First-principles data

According to MACE-MPA-0 (machine-learned potential), a Se_Br center (next to 2 Ca) in Rb2CaBr4 (No. 12) (1 in 20) has a substitution energy of 1.82 eV.
According to HSE06+D3(BJ), an I_Te center (site 1 of 3) in Hf2TiTe6 (No. 164) (1 in 24) has a substitution energy of -0.28 eV.
According to optB88-vdW, a Pb_Ge center (4-fold site) in YPt2Ge2 (No. 67) (1 in 12) (remark: doubtful: it includes the strain energy of another functional's geometry) has a substitution energy of 1.34 eV.
According to HSE, a Se_Cu center in T′-phase La2CuO4 (1 in 5) has a substitution energy of 0.47 eV.
At the MACE-MPA-0 (machine-learned potential) level, a Nb_Hf center in Hf4RuRh3 (No. 139) (1 in 16) shows a substitution energy of 1.36 eV.
At the LDA level, Mg substituting for Sn in IrSn (P-3m1) (1 in 18) (remark: doubtful: it includes the strain energy of another functional's geometry) shows a substitution energy of 0.85 eV.
At the r²SCAN+D3(BJ) level, Ir substituting for Al in B20 PtAl (P213) (1 in 32) shows a substitution energy of 3.50 eV.
At the GGA-PBEsol level, a Sb_Te center (site 2 of 2) in ordered Ba0.5Sr0.5Te (No. 160) (1 in 14) shows a substitution energy of 2.50 eV.
At the HSE level, a K_Ba center (10-fold site) in BaIrO3 (No. 15) (1 in 6) (remark: doubtful: it includes the strain energy of another functional's geometry) shows a substitution energy of 3.55 eV.
According to HSE, a Zn_Ru center in Heusler NbRu2Al (1 in 16) has a substitution energy of 2.43 eV.
According to r²SCAN+SOC, Li substituting for Zn (site 1 of 3) in Ca2Zn4InGa3 (C222) (1 in 12) has a substitution energy of 0.19 eV.
According to GGA-PBEsol, a Se_S center in ordered Mg0.75Cd0.25S (No. 215) (1 in 16) has a substitution energy of 0.39 eV.
According to SevenNet-l3i5 (machine-learned potential), an Y_Np center in NpIn3 (No. 221) (1 in 8) has a substitution energy of -1.69 eV.
At the r²SCAN level, a Fe_Mn center in B2 MnPd (1 in 16) shows a substitution energy of 1.00 eV.
At the r²SCAN+SOC level, a Pb_In center in Au5In (No. 123) (1 in 4) (remark: doubtful: it includes the strain energy of another functional's geometry) shows a substitution energy of 0.91 eV.
According to r²SCAN, a Fe_Sn center in Zn2SnSiN4 (No. 82) (1 in 5) has a substitution energy of 1.13 eV.
At the MACE-MPA-0 (machine-learned potential) level, Ta substituting for Pt in VPt3 (Pm-3m) (1 in 24) shows a substitution energy of -0.56 eV.
At the r²SCAN level, an Ag_Rh center in RuRhGa2 (No. 123) (1 in 8) shows a substitution energy of 1.63 eV.
According to r²SCAN, Re substituting for Mo (site 1 of 2) in δ-MoN (P63mc) (1 in 16) has a substitution energy of 1.41 eV.
According to BEEF-vdW, a Ga_Al center in Pd3Al (No. 127) (1 in 8) (remark: doubtful: it includes the strain energy of another functional's geometry) has a substitution energy of 0.58 eV.
According to r²SCAN, a Sr_K center in K2CN2 (No. 12) (1 in 14) has a substitution energy of 0.92 eV.
At the rVV10 level, a Pt_Ge center in orthorhombic CuGeO3 (No. 51) (1 in 8) (remark: not the ground state; doubtful: the cells may be in different spin or electronic states, so their differences needn't come from the stated change) shows a substitution energy of 5.24 eV.
At the r²SCAN+rVV10 level, N substituting for C in tetragonal YC2 (I4/mmm) (1 in 16) shows a substitution energy of -1.11 eV.
According to HSE, I substituting for S (6-fold site) in Nb6SnS8 (P-3) (1 in 16) has a substitution energy of 3.66 eV.